DFT results

YSnSi (Fdd2); HSE06 hybrid DFT (remark: doubtful: the cell and its end members may not have kept one structure); energy of mixing from YSi2 and YSn2 in the I41/amd structure 77.60 meV/atom